Computed values

compound  space group  case  method  remark  result  observed
Pd<sub>2</sub>As  P31m  silicon dopant on an arsenic site (site 1 of 2), 1 in 9  GGA-PBEsol  -  substitutional energy -1.05 eV  -
AlB<sub>2</sub>P<sub>3</sub>  P3m1  silicon dopant on an aluminum site, 1 in 4  rSCAN  doubtful: it includes the strain energy of another functional's geometry  substitutional energy 1.01 eV  -
Sb<sub>2</sub>STe<sub>2</sub>  R3m  neutral tellurium-site vacancy (3-fold site), 35-atom cell, from the pure elements  vdW-DF-cx  doubtful: it includes the strain energy of another functional's geometry  defect formation enthalpy ΔH<sub>f</sub> 1.61 eV  -
(010) GeSn<sub>2</sub>N<sub>4</sub> surface  P2<sub>1</sub>/m  8.3 Å film  r2SCAN meta-GGA  -  average nearest-neighbor distance 1.898 Å; slab thickness d between the centres of the outermost atoms 7.257 Å; shortest interatomic distance 1.734 Å  -
PtTe  R-3m  nanosheet, 3 layers  r2SCAN+D3(BJ)  -  average nearest-neighbor distance 2.596 Å; distance between the outermost atomic planes 17.46 Å; mean interlayer d-spacing 6.743 Å  -
(100) VCoSi surface  Pnma  5.9 Å film  RPBE  -  computed E<sub>gap</sub> 0.00 eV  -
(100) ordered Mg<sub>0.5</sub>Zn<sub>0.5</sub>O surface  Pmn2<sub>1</sub>  4.9 Å film  GGA-PBEsol  -  E<sub>surf</sub> 1.28 J/m2  -
HfTiZr<sub>2</sub>O<sub>8</sub>  I-42m  neutral oxygen-site vacancy (4-fold site), 24-atom cell, from the pure elements  GGA-PBEsol  -  defect formation enthalpy ΔH<sub>f</sub> 5.77 eV  -
zirconium ditelluride (ZrTe<sub>2</sub>)  P-3m1  neutral zirconium self-interstitial, under -0.75% of biaxial strain in the (0001) plane, 27-atom cell, Zr-rich  PBE+D3(BJ)  -  defect formation enthalpy ΔH<sub>f</sub> -0.87 eV  -
zinc-blende ZnSe  F-43m  (110) surface, 6.0 Å film  GGA-PBEsol  -  E<sub>surf</sub> 0.45 J/m2  surface energy = 0.6 J/m² ((110) face, fracture energy, fracture experiments)
ordered Mo<sub>0.5</sub>W<sub>0.5</sub>N  P-6m2  -  GGA-PBEsol  -  N(E) within ~0.4 eV of E<sub>F</sub> 0.523 states/eV per atom  -
TiHfTaNbO<sub>8</sub>  P-1  -  SevenNet-0 (machine-learned potential)  -  E<sub>f</sub> -2.93 eV per atom  -
(010) Os<sub>2</sub>P<sub>2</sub>NCl surface  Pc  5.6 Å film  DFT-LDA  -  EA 4.92 eV  -
ordered Al<sub>0.5</sub>In<sub>1.5</sub>S<sub>3</sub>  R3  -  GGA-PBEsol  doubtful  low-frequency dielectric constant 19.3  -
(110) cubic gallium antimonide surface  -  6.4 Å film  DFT-LDA  -  work function 4.85 eV  work function = 4.76 eV (single crystal, (110) face, p-type)
aluminum nitride (AlN)  -  nanosheet  PBE+D3(BJ)  -  ionization energy 5.32 eV  -